DFT results

According to PBE, the (110) surface of 3C-SiC (space group F-43m) (6.2 Å film, hydrogen-capped) has an ionisation energy of 5.2 eV.
At the PBEsol level, the point defect Vac_B (q = 0) (site 1 of 2) in orthorhombic AlB3N4 (space group Amm2, orthorhombic) (supercell of 48 atoms) shows a calculated largest gap near EF of 2.491 eV and a calculated electronic gap between occupied and empty levels of 0.072 eV.
According to LAK, Si substituting for C in a sheet of C (under +3.2% of biaxial strain in its plane, 1 in 32) has a calculated largest gap near EF of 0.251 eV and a calculated electronic gap between occupied and empty levels of 0.251 eV.
At the r2SCAN+D3(BJ) level, a free-standing 2D crystal of 2H-S2Sn (1-layer) shows an ionisation energy of 7.1 eV. As measured, S2Sn (P-3m1) has an ionisation energy of 6.54 eV.